First-principles data

[r2SCAN+rVV10] Th(HPO3)2 (space group P-3m1): net magnetic moment = 0.0 μB/atom
[DFT-r2SCAN] NaC2O2 (space group P2_1/c): net magnetic moment = 0.0 μB/atom